DFT results

We ran MACE-MPA-0 (machine-learned potential) on AuTlP2 [R3m] and found that its formation energy per atom is 0.25 eV/atom.
We ran SevenNet-l3i5 (machine-learned potential) on ScAlO3 [R32] and found that its formation energy per atom is -3.19 eV/atom.
We ran SevenNet-0 (machine-learned potential) on Zn5Cd2MgS8 [P3m1] and found that its formation energy per atom is -0.82 eV/atom.
When Pb2LaTaO6 [Pmm2] is calculated with DFT (PBEsol), the formation energy per atom is -2.26 eV/atom.
We ran DFT (r2SCAN) on HgCdSe2 [P3m1] (remark: doubtful: it includes the strain energy of another functional's geometry) and found that its formation energy per atom is -0.49 eV/atom.
In experiments on ZnS (phase not stated), the formation enthalpy is -205.98 kJ/mol, or -1.0674 eV/atom (298.15 K). When 18R-ZnS is calculated with PBE+D3(BJ) (remark: doubtful: it includes the strain energy of another functional's geometry), the formation energy per atom is -0.87 eV/atom.
When SnGeS2 [Cc] is calculated with vdW-DF-C09, the formation energy per atom is -0.65 eV/atom.
When Ta2CaLi2O7 [I4/mmm] is calculated with MACE-MPA-0 (machine-learned potential), the formation energy per atom is -2.94 eV/atom.
We ran DFT (PBE) on Sn2LaRbO6 [P4/mmm] and found that its formation energy per atom is -2.09 eV/atom.
When Ga4InP3Sb2 [Cm] is calculated with DFT (PBEsol), the formation energy per atom is -0.21 eV/atom.
When Zn2Cd2SeTe3 [R3m] is calculated with DFT (r2SCAN) (remark: doubtful: it includes the strain energy of another functional's geometry), the formation energy per atom is -0.59 eV/atom.
When MnSiN2 [Cm] is calculated with MACE-MPA-0 (machine-learned potential), the formation energy per atom is -0.59 eV/atom.
We ran LAK on AgNaO [I4/mmm] (started as I-4m2) (remark: doubtful: it includes the strain energy of another functional's geometry) and found that its formation energy per atom is -1.03 eV/atom.
When ZrFeN2Cl [F222] is calculated with SevenNet-l3i5 (machine-learned potential), the formation energy per atom is -0.58 eV/atom.
When LaCr4Si2 [Pnnm] is calculated with DFT (PBE), the formation energy per atom is -0.24 eV/atom.
When Bi3Sb [Pm] is calculated with MACE-MPA-0 (machine-learned potential), the formation energy per atom is 0.00 eV/atom.